When Rb at the Ba position in FeBaO3 (Pm-3m) (1 in every 7 substituted) is calculated with r2SCAN (remark: doubtful: it includes the strain energy of another functional's geometry), the substitution energy is 4.92 eV.
When Zn at the Ge position in Al4Pt3Sr2Ge (P-4m2) (1 in every 4 substituted) is calculated with PBEsol (remark: doubtful), the substitution energy is 0.24 eV.
We ran PET-OMAD-S (machine-learned potential) on Hg at the Ga position (5-fold site) in Al4Ga3ZnLa2 (P-4m2) (1 in every 12 substituted) and found that its substitution energy is -0.07 eV.
When B at the S position in PdZr2S4 (I4_1/amd) (1 in every 16 substituted) is calculated with PET-OMat-S (machine-learned potential) (remark: doubtful), the substitution energy is 4.06 eV.
When Pd at the Ge position in A15 Mo3Ge (Pm-3n) (1 in every 8 substituted) is calculated with optB88-vdW (remark: doubtful: it includes the strain energy of another functional's geometry), the substitution energy is 0.28 eV.
When Pt at the Ir position in Rh3Ir3Mo2 (P-6m2) (1 in every 9 substituted) is calculated with HSE06 (remark: doubtful: it includes the strain energy of another functional's geometry), the substitution energy is 0.27 eV.
We ran HSE06 on O at the S position in kesterite SnZnCu2S4 (1 in every 16 substituted) (remark: doubtful: it includes the strain energy of another functional's geometry) and found that its substitution energy is -0.51 eV.
When Pb substituting for Nb (site 2 of 2) in monoclinic Nb6C5 (C2/m) (1 in 18) is calculated with PBEsol, the substitution energy is 6.88 eV.
When B substituting for Zn in Zn2SiO4 (I-42d) (1 in 12) is calculated with r2SCAN (remark: doubtful), the substitution energy is 1.69 eV.
We ran HSE06 on Cu at the Si position in CaF2-type NiSi2 (1 in every 32 substituted) and found that its substitution energy is -0.78 eV.
When Pb at the Ga position in GaZr4Ge7 (C2) (1 in every 4 substituted) is calculated with PBEsol, the substitution energy is 1.24 eV.
We ran BLYP on Ta at the Pt position (site 1 of 3) in PtS (P4_2/m) (1 in every 16 substituted) (remark: doubtful: it includes the strain energy of another functional's geometry) and found that its substitution energy is 0.50 eV.